## β-Ga2O3 (#12), Sr(Ga), octahedral Ga site, -1 charge state
PBEsol (partly with r²SCAN force constants) + T-matrix results
remark: not checked against measurements; the defect's scattering is probably a little low; a charged defect's resonance can depend on the cell's size
lowest resonant phonon-scattering frequency (sharp or broad, from the scattering phase shifts): 2.0 THz

## amorphous GeO2, reaction Ge-O + NH3 → Ge-NH2 + H-O of one molecule with one Ge-O bond, at one 1.76 Å bond picked for a low product, with the attacked Ge bonded to 4 O, and the leaving O to 2 Ge at an angle of 142° to the bond, with the molecule beside it, before it reacts
r²SCAN+rVV10 results
remark: a learned potential made the glass
Bader charge of the attacked Ge: 2.51 e
Bader charge of the leaving O: -1.26 e
Bader charge of the molecule's N: -1.30 e
Bader charge of the transferred H: 0.48 e

## α-cristobalite SiO2(101) with 4.9 single silanols per nm², reaction O-AlMe(OiPr)* + NH3 → O-AlMe(NH2)* + iPrOH (co-reactant's ligand exchange; following O-H* + AlMe2(OiPr) → O-AlMe(OiPr)* + CH4; the grafted Al is bonded to one O and one OH of the surface), 1.63 nm² cell
transition-state theory on r²SCAN+rVV10 results
remark: this method missed its lab check on barriers
log10 of the rate constant of crossing the barrier in s⁻¹ (from the adsorbed state, 400 °C): 8.0

## a bilayer of ZrSSe (S-Zr-Se from the bottom) on ZrSe2 sliding from AbC AcB to AbC BaC stacking, sites lettered from the bottom, anions in capitals, strained to a common lattice
r²SCAN+rVV10 results
remark: not checked against measurements
lattice constant: 3.761 Å
biaxial strain of the ZrSe2 layer: -0.80 %
biaxial strain of the ZrSSe (S-Zr-Se from the bottom) layer: 0.75 %
magnitude of the electrostatic potential step across a lone ZrSSe layer on this lattice: 0.086 V
change in the electrostatic potential step (vacuum above minus below): -63.4 mV
switchable 2D polarization (half the magnitude of the change in the vertical dipole per area): 0.281 pC/m

## bare Au(111), ordered monolayer of the phosphonic acid C4H11O3P (R-PO(OH)2 → RPO3* + H2, R = butyl), 3.92 molecules per nm², 2 per cell
optB88-vdW on rev-vdW-DF2 geometries results
remark: not checked against measurements; noisy by about 0.05 eV; without the herringbone reconstruction
work function of the uncoated surface: 5.51 eV

## In substituting for As near the interface between HfO2 and In-terminated InAs(001), depth 8.2 Å into InAs from interface 1 (top cation-terminated InAs(001)/HfO2 interface), bonded to 4 In
r²SCAN results
remark: one site in one model; one charge is only metastable; not converged with the cell's size; the same calculation in HSE06 missed its lab check
transition level above valence band of InAs (+2/+1): -0.19 eV

## zinc-blende GaP (F-43m), vacancy of Ga next to interstitial H, charge -1, spin 1/2, about Cs symmetry, nucleus: P with 3 Ga at 2.32 to 2.34 Å, 3.67 Å from the atom with the most spin, mean of 2 alike
PBEsol on HSE06 geometries results
remark: the isotropic part lacks core polarization; in a test radical the isotropic part was over 25% off the all-electron value
isotropic ³¹P hyperfine coupling a: 100 MHz
axial ³¹P hyperfine coupling b (A∥ = a + 2b): 20.5 MHz

## SiH2I2 adsorption complex on clean Ti(0001), coverage 0.84 per nm², reacted: split into SiH (on Ti), H (on Ti) and 2 × I (on Ti), 1 Si-H and 2 I-Si bonds opened
r²SCAN+rVV10 results
remark: the slab's magnetism is unchecked; the slab's magnetism is probably much exaggerated
work function change on adsorption: 0.10 eV
magnitude of the adsorbate's Hirshfeld spin moment: 0.31 μB

## glassy InGaZnO4, reaction Zn-O + H2 → Zn-H + H-O of one molecule with one Zn-O bond, local environment of one typical 2.06 Å bond: 5 O around the attacked Zn, 2 Zn and 2 In around the departing O, with angles of 84°, 115° and 138° to the bond at the latter
r²SCAN+rVV10 results
remark: this method missed its lab check on reaction energies; a learned potential made the glass; other bonds change too; the search is unsure in glasses with a metal; reducing the cations instead may be far more favourable
reaction energy (from the free gas and the empty glass, negative if favourable): 1.11 eV

## bare hexagonal La2O3(0001), Cl atom (bonded to 2 La of the surface; accepting an H bond from O) of reacted HCl (split into Cl (on La) and H (on O)), coverage 0.83 per nm²
r²SCAN ΔSCF on r²SCAN+rVV10 geometries results
remark: not checked against measurements; other products may be lower
initial-state part of the Cl 2p3/2 shift (relative to Cl bonded to H in gaseous HCl): -2.30 eV

## bilayer of MoSiGeN4 (N-Si-N-Mo-N-Ge-N from the bottom) in AbBcBbA CaAbAaC stacking, site order: bottom to top, uppercase = anion
HSE06-D3(BJ) on r²SCAN+rVV10 geometries results
remark: not checked against measurements; sensitive to the layer spacing, which this method didn't relax
energy relative to AbBcBbA BcCaCcB stacking: -7.35 meV per unit cell

## amorphous Al2O3 (bare surface), etch step CH3F(g) → CH3 (on 1 O) + F (on 1 Al), with the surface's O-Al and O-Al formed, and O-Al parted (CH3F breaking its C-F bond), cell area 1.11 nm²
r²SCAN+rVV10 results
remark: one patch of a glass that a learned potential made
calculated gap of the thin slab with its surface states (before the step): 4.30 eV
calculated gap of the thin slab with its surface states (at the transition state): 2.46 eV
calculated gap of the thin slab with its surface states (with the products adsorbed): 3.68 eV

## cation–anion codoped Pca2₁ ZrO2 (La on 6.25% of cation sites, F on 3.12% of anion sites), zero stress, single Zr30La2O62F2 SQS, homogeneous polarization switching via Pbcm, O ions crossing the cation planes
LDA results
remark: not checked against measurements
switching barrier: 136.4 meV per formula unit
energy of the reversed state relative to the start, with the dopants left in place: 5.1 meV per formula unit
spontaneous polarization (half the charge switched along c): 66.6 μC/cm²

## non-crystalline Ta45N30O25, rapidly cooled from the liquid state
LDA on PBEsol geometries results
remark: a learned potential made the glass
density of states at the Fermi level: 0.28 states/(eV atom)

## cleavage of the Si–Si bond in the Si cluster model SiH2(SiH3)-SiH3 by HF in water, with 1 more explicit water and 1 M etchant, adduct-forming associative path
ωB97M-V/C-PCM//B3LYP-D4 results
remark: this method missed its lab check
Gibbs energy of the reactant complex relative to the separated reactants (25 °C): 28.5 kJ/mol
Gibbs energy of the first transition state relative to the separated reactants (Si-F forms and H transfer, 25 °C): 176.1 kJ/mol
Gibbs energy of the second transition state relative to the separated reactants (Si-Si breaks and H transfer, 25 °C): 175.4 kJ/mol
Gibbs energy of the product complex relative to the separated reactants (25 °C): -57.5 kJ/mol

## gas-phase dissociation PGMEA → CH3OCH2CH(O)CH3 + CH3CO, parent molecule: 1-methoxy-2-propyl acetate
CCSD(T)//ωB97X-D3(BJ) results
remark: not checked against measurements
bond dissociation energy at 0 K: 4.31 eV

## Al3Ti (#139), freestanding (101) thin film (t = 1.83 nm), Al3Ti-type (D022), 21 atomic planes, Al termination on both sides, truncated 0.87 Å above the next Al layer
r²SCAN results
remark: this method missed its lab check on elements' work functions
work function: 4.06 eV

## diamond-cubic Ge, Al(Ge)-P(Ge) pair, at the measured lattice, charge 0, C3v symmetry, atom: the defect's Al, with 1 P and 3 Ge as neighbours
r²SCAN results
single-atom (Einstein) wavenumber (stiffest axis, with all other atoms held): 334 cm-1
single-atom (Einstein) wavenumber (middle axis, with all other atoms held): 334 cm-1
single-atom (Einstein) wavenumber (softest axis, with all other atoms held): 313 cm-1

## amorphous ternary oxide containing indium and gallium in a mole ratio of 1 to 5, Ga atom (neighbours O at 1.80, 1.83, 1.86 and 2.05 Å; nearest metal In at 3.02 Å; 2.29 Å from the defect) at an O vacancy (charge +2; the missing O was bonded to 1 In and 2 Ga; nearest metals Ga at 1.7 Å, Ga at 2.3 Å, In at 2.5 Å, Ga at 3.0 Å and Ga at 3.2 Å)
r²SCAN ΔSCF results
remark: not checked against measurements; a learned potential made the glass; without the cell's charged background, about 0.2 eV higher per unit of positive charge
core-level Ga 2p binding-energy shift (relative to its element's mean in the defect-free film): 0.06 eV

## polar orthorhombic HfO2 (space group 29) with cation-site Sc at 6.25% and compensating O vacancies on 1.56% of the O sublattice, (001) film, in-plane biaxial strain -1%, a single quasi-random Hf30Sc2O63 configuration, best (lowest) unconstrained path found for reversing P in 32 f.u.
r²SCAN+rVV10 results
remark: not checked against measurements; the path passes a structure below both polar states
switching barrier: 31.8 meV per formula unit

## ordered In0.75Al0.25As (#215), Be(In), ordered phase of the alloy
DD-RSH-CAM results
distance from the Be atom to its nearest neighbour, As (charge -1): 2.31 Å
displacement of the Be atom from the lattice site (charge -1): 0.01 Å

## AlAs (F-43m), interstitial Cu at the Al core of the 30° Shockley partial, Burgers vector 1/6⟨112⟩, line along ⟨110⟩, glide plane (111), core structure: glide set, with its core atoms paired along the line, one defect per 16.1 Å of line
HSE06 on r²SCAN geometries results
remark: not checked against measurements
most stable charge state (at the core, Fermi level at mid-gap): 1 e
most stable charge state (in the bulk, Fermi level at mid-gap): 1 e

## an O vacancy with added N near the interface of amorphous ZrO2 on amorphous Al2O3, 0.1 Å into the amorphous Al2O3 from interface 1
HISS results
remark: one site in one model; shallow levels aren't counted; the defect moves or rebonds away from this site; includes a wider rearrangement of the stack; a more oxidized form may be more stable; its depth differs with its charge
stable charge with the Fermi level at the VBM of amorphous ZrO2: 5 e
stable charge with the Fermi level at the CBM of amorphous ZrO2: -1 e

## interstitially incorporated Y in H-containing amorphous SiBCN (8% H), q = +1, mean over supercells
PBEsol on r²SCAN geometries results
remark: not checked against measurements; the glass is a bond-switching model; the guest binds to a flaw of the glass in some cells; may be too low, as a lower state was found; a lower path may be missing
barrier to migrate 10 Å from its lowest site: 3.82 eV